First-principles data

PBEsol on HSE06 geometries run on wurtzite GaN [P63mc], point defect Mo_i, charge +2, spin 1, about Cs symmetry, nucleus: N with 4 Ga at 1.99 to 2.06 Å and 1 Mo at 2.25 Å, 2.25 Å from the atom with the most spin, mean of 2 alike finished: isotropic ¹⁴N hyperfine coupling a = 1.73 MHz, axial ¹⁴N hyperfine coupling b (A∥ = a + 2b) = 1.29 MHz, quadrupole coupling eQVzz/h of ¹⁴N = -0.58 MHz, net spin on the atom (in its Voronoi cell) = 0.063 electrons
PBEsol on HSE06 geometries run on 2H-AlN, Ca_Al–Mg_Al center, charge +1, spin 3/2, about Cs symmetry, nucleus: N with 2 Al at 1.86 to 1.87 Å, 1 Mg at 2.11 Å and 1 Ca at 2.20 Å, with the most spin (remark: a state with opposed spins is lower; the ground state is unsure) finished: isotropic ¹⁴N hyperfine coupling a = 4.18 MHz, axial ¹⁴N hyperfine coupling b (A∥ = a + 2b) = 7.77 MHz, quadrupole coupling eQVzz/h of ¹⁴N = 3.59 MHz, net spin on the atom (in its Voronoi cell) = 0.602 electrons